Calculations on Ba₂ZrSnO₆ (space group Fm3̄m, no. 225) (+3.6% shear strain between [001] and [110]) with DFT (r2SCAN) yield a strain energy of 5.633 meV/atom and a σ_shear of 3.470 GPa. With DFT (LDA), we obtain for CoAuAg₆In₄ (space group Cm, no. 8) a net spin moment of 0.08 μB per atom.